DFT results

When Ni2AlP [P21/c, #14] is calculated with DFT-r2SCAN, the magnetic moment is 0.00 μ_B/atom. We ran DFT-HSE06 on AgCd2GaO4 [I-4, #82] and found that its magnetic moment is 0.00 μ_B/atom.